Calculated properties

Y$_{3}$LaO$_{4}$F$_{4}$ (I4mm, #107) / PBEsol (remark: doubtful: the cell and its end members may not have kept one structure) / energy of mixing from YOF and LaOF in the P4/nmm structure 17.08 meV/atom